Simulation summary

With r2SCAN + Boltzmann transport with a constant mean free path, we obtain for rhombohedral Zn7Ta6 in R-3m (r2SCAN structure) (remark: not checked against measurements) a Δρ⊥/ρ0 (orbital, averaged over three axes, Bλ = 100 T·nm) of 4.0 %, a Δρ⊥/ρ0 (orbital, averaged over three axes, Bλ = 1000 T·nm) of 96 %, an orbital Δρ/ρ (B ∥ I, three-axis average, Bℓ = 100 T nm) of 2.0 % and an orbital Δρ/ρ (B ∥ I, three-axis average, Bℓ = 1000 T nm) of 31 %.
With PBEsol + Boltzmann transport with a constant mean free path, we obtain for orthorhombic Ru2BaGe2 in Fddd (r2SCAN structure, axes a < b < c) (remark: not checked against measurements) a Δρ⊥/ρ0 (orbital, averaged over three axes, Bλ = 100 T·nm) of 2.7 %, a Δρ⊥/ρ0 (orbital, averaged over three axes, Bλ = 1000 T·nm) of 83 %, an orbital Δρ/ρ (B ∥ I, three-axis average, Bℓ = 100 T nm) of 1.4 % and an orbital Δρ/ρ (B ∥ I, three-axis average, Bℓ = 1000 T nm) of 35 %.
With LAK + Boltzmann transport with a constant mean free path, we obtain for PdHg in P213 (r2SCAN structure) (remark: not checked against measurements) a Δρ⊥/ρ0 (orbital, averaged over three axes, Bλ = 100 T·nm) of 2.5 %, a Δρ⊥/ρ0 (orbital, averaged over three axes, Bλ = 1000 T·nm) of 61 %, an orbital Δρ/ρ (B ∥ I, three-axis average, Bℓ = 100 T nm) of 2.1 % and an orbital Δρ/ρ (B ∥ I, three-axis average, Bℓ = 1000 T nm) of 39 %.
With LAK + Boltzmann transport with a constant mean free path, we obtain for tetragonal Pb2Pt in I4/mcm (r2SCAN structure) (remark: not checked against measurements) a Δρ⊥/ρ0 (orbital, averaged over three axes, Bλ = 100 T·nm) of 3.0 %, a Δρ⊥/ρ0 (orbital, averaged over three axes, Bλ = 1000 T·nm) of 73 %, an orbital Δρ/ρ (B ∥ I, three-axis average, Bℓ = 100 T nm) of 2.0 % and an orbital Δρ/ρ (B ∥ I, three-axis average, Bℓ = 1000 T nm) of 29 %.